Simulation summary

| crystal | space group | case | theory | remark | result |
|---|---|---|---|---|---|
| VPd7 | I4/mmm, #139 | +1% [110] uniaxial strain | MEAM (force field) | without LO-TO splitting | highest Γ-point phonon frequency 252 cm⁻¹ |
| MoIrGeSi | Cmmm, #65 | - | DFT-PBEsol | - | electronic density of states near the Fermi level (within about 0.2 eV) 0.549 states/eV per atom; VRH shear modulus G 73.05 GPa; polycrystalline Young's modulus (Hill) 198.7 GPa; isotropic Poisson ratio (VRH) 0.360; longitudinal wave velocity of the polycrystalline aggregate 5.350 km/s; polycrystalline transverse sound velocity 2.500 km/s |